Computed values

Within r2SCAN molecular dynamics, the recoil ejection of TiF from the surface of initially clean TiN(100) with 5.6 F atoms added per nm² (single trajectory, recoil energy 8.993 eV, whole TiF group kicked along the outward surface normal, 5 Ti–N bonds to the surface, group's Ti atom 1.79 Å below the topmost atom, 0.71 nm² cell, 0 K) is found to have an attractive force drawing TiF back to the surface after 10.15 fs of 2.76 eV/Å, an attractive force drawing TiF back to the surface after 21.66 fs of 4.40 eV/Å, an attractive force drawing TiF back to the surface after 34.67 fs of 3.96 eV/Å, an attractive force drawing TiF back to the surface after 50.7 fs of 2.35 eV/Å, an attractive force drawing TiF back to the surface after 70.35 fs of 0.87 eV/Å and an attractive force drawing TiF back to the surface after 95.61 fs of 0.67 eV/Å.